DFT results

a Si dangling bond (backed by three C) with Sb in place of the Si near the interface of SiO2 on the polar faces of 4H-SiC, 0.8 Å into the 4H-SiC from interface 1, the Si face, (0001), of 4H-SiC against SiO2 by TASK (remark: one site in one model; the same calculation in HSE06 missed its lab check) -> +1/0 CTL referenced to the 4H-SiC VBM 0.00 eV